non-crystalline InGaZnO₄ formed by cooling at 3 kelvin per picosecond, O atom (bonded to 1 Ga and 2 Zn; 3.61 Å from the defect) at an O vacancy (charge +2; the missing O was bonded to 3 In and 1 Zn; nearest metals In at 2.2 Å, In at 2.3 Å, In at 2.6 Å, Zn at 2.7 Å and Ga at 3.1 Å); DFT (r2SCAN) (remark: such values missed their lab check; a learned potential made the glass); C_Q (e²qQ/h) of ¹⁷O 5.11 MHz; EFG asymmetry parameter η 0.43